First-principles data

Task: estimate the HSEsol result for LiInSnSe4 (I212121).
Answer: net magnetic moment 0.0 μB per atom

Task: estimate the r²SCANh result for Ba2Sm2ZnMn2TiO11 (P1) (remark: 4f moments left out).
Answer: net magnetic moment 0.2 μB per atom

Q: What does r²SCAN give for Mn2Fe (I4/mmm)?
A: The net magnetic moment is 0.0 μB per atom.

Task: estimate the r²SCAN+rVV10 result for InAlNbTe5 (P1) (remark: the magnetic order is undecided).
Answer: net magnetic moment 0.1 μB per atom

Q: What does r²SCAN give for Nb3In6Si (P2/m)?
A: The net magnetic moment is 0.0 μB per atom.

Q: What does r²SCAN+rVV10 give for Al4As2Se3 (Cc)?
A: The net magnetic moment is 0.0 μB per atom.

Task: estimate the r²SCAN result for Ag5Au3Si2 (Cm).
Answer: net magnetic moment 0.0 μB per atom

Q: What does r²SCAN give for Ga7Ge2 (Fmm2)?
A: The net magnetic moment is 0.0 μB per atom.

Task: estimate the r²SCAN+U result for NaTlRhMo2O3(PO4)3 (P21/m).
Answer: net magnetic moment 0.0 μB per atom

Q: What does r²SCAN give for Zr2W3B3 (P-3m1)?
A: The net magnetic moment is 0.0 μB per atom.

Q: What does r²SCAN give for RbNaCoMnSe3 (P-1)?
A: The net magnetic moment is 0.0 μB per atom.

Task: estimate the r²SCAN result for ZrNbWN5 (P-1).
Answer: net magnetic moment 0.0 μB per atom